DFT results

isolated cobalt adatom on the (110) surface of copper subjected to 1.5% tensile biaxial strain | transition-state theory on r2SCAN+rVV10 (remark: not checked against measurements; the adatom is metastable, as it's lower once it enters or rearranges the surface; the prefactor is assumed, and may be tenfold off) | rate per path of exchange with a surface atom (25 °C) 1.3e+06 s⁻¹ | rate per path of exchange with a surface atom (100 °C) 2.3e+07 s⁻¹ | rate per path of exchange with a surface atom (250 °C) 6.4e+08 s⁻¹ | rate per path of exchange with a surface atom (400 °C) 4.1e+09 s⁻¹